DFT results

With r2SCAN+rVV10, we obtain for ZrNiAuAl (P-3m1, #164) a cell volume per atom of 16 Å³/atom.
With GGA-PBEsol, we obtain for Cs4BeAs2 (R-3m) a cell volume per atom of 41 Å³/atom.
Calculations on Mg2Zn3Al2 (C2/m, #12) with GGA-PBEsol yield a cell volume per atom of 17 Å³/atom.
With SG4, we obtain for CdSnAsSb (Cc) a cell volume per atom of 31 Å³/atom.
Calculations on CuGaSn (R-3m, #166) with r2SCAN+rVV10 yield a cell volume per atom of 19 Å³/atom.
With r²SCAN, we obtain for RuNiGeSi (P21, #4) a cell volume per atom of 13 Å³/atom.
Calculations on InSbS3 (C2/m, #12) with rVV10 yield a cell volume per atom of 25 Å³/atom.
With GGA-PBEsol, we obtain for KVCl6 (F-43m) a cell volume per atom of 28 Å³/atom.